When Ir2SiY2 [C2/m] (spin-orbit: if heavy) is calculated with Eliashberg theory (on r²SCAN's linear response, with PBEsol's spin-orbit correction), the superconducting transition temperature from isotropic Eliashberg theory is 0.5 K, the Tc (anisotropic Eliashberg, r2SCAN, any SOC correction included) is 0.5 K, the λ is 0.44, the ω_log (r2SCAN, with any SOC correction) is 13.0 meV, the Sommerfeld coefficient γ (r2SCAN, SOC-corrected where applicable) is 8.88 mJ/(mol K²) and the clean-limit London penetration depth (r2SCAN, with any spin-orbit correction) is 93 nm.
We ran isotropic Eliashberg theory in r²SCAN on NbGa3 [I4/mmm] and found that its superconducting transition temperature from isotropic Eliashberg theory is 0.0 K.
When Al4NiZn [I4/mcm] (spin-orbit: if heavy) is calculated with isotropic Eliashberg theory in r²SCAN, the superconducting transition temperature from isotropic Eliashberg theory is 0.3 K.
We ran isotropic Eliashberg theory in r²SCAN on skutterudite NiP3 and found that its superconducting transition temperature from isotropic Eliashberg theory is 4.8 K.
We ran isotropic Eliashberg theory in r²SCAN on AgCu4Zr [F-43m] and found that its superconducting transition temperature from isotropic Eliashberg theory is 1.2 K.
When CNb2 [Pbcn] (spin-orbit: if heavy) is calculated with isotropic Eliashberg theory in r²SCAN, the superconducting transition temperature from isotropic Eliashberg theory is 0.1 K.
We ran isotropic Eliashberg theory in r²SCAN on CaGe2Ni [Cmcm] and found that its superconducting transition temperature from isotropic Eliashberg theory is 0.4 K.
When BaGe3Pt [I4mm] is calculated with isotropic Eliashberg theory in r²SCAN, the superconducting transition temperature from isotropic Eliashberg theory is 0.3 K.
We ran isotropic Eliashberg theory in r²SCAN on S4Y5Zn [I4/m] and found that its superconducting transition temperature from isotropic Eliashberg theory is 0.0 K.
We ran isotropic Eliashberg theory in r²SCAN on AlC4Sc3 [Cm] (spin-orbit: if heavy) and found that its superconducting transition temperature from isotropic Eliashberg theory is 0.0 K.
When N5Ti4 [I4/m] is calculated with isotropic Eliashberg theory in r²SCAN, the superconducting transition temperature from isotropic Eliashberg theory is 13.4 K.
We ran isotropic Eliashberg theory in r²SCAN on Al3CuEr3Si2 [P-62m] and found that its superconducting transition temperature from isotropic Eliashberg theory is 0.3 K.